With DD-r2SCAN, we obtain for a La substitutional on Hf adjacent to a Nb substitutional on Hf in baddeleyite-type hafnium oxide (in its lowest form at each charge) (remark: not checked against measurements) a (+/0) level relative to the valence band maximum of 1.06 eV, a pressure coefficient of the (+1/0) transition level relative to the valence band maximum of 2 meV/GPa and a pressure coefficient of the energy separation from the (+1/0) level up to the CBM of 5 meV/GPa.
With r2SCAN on HSE06 geometries, we obtain for an Au substitutional on Al in sapphire (alumina) (charge 0, spin 1, about C3 symmetry, nucleus: O with 3 Al at 1.82 to 1.95 Å and 1 Au at 2.06 Å, 2.06 Å from the atom with the most spin, mean of 3 alike) (remark: in a test radical the isotropic part was over 25% off the all-electron value) a ¹⁷O isotropic hyperfine coupling constant of -36.7 MHz and a ¹⁷O dipolar hyperfine coupling T (A∥ = a$_{iso}$ + 2T) of -14.5 MHz.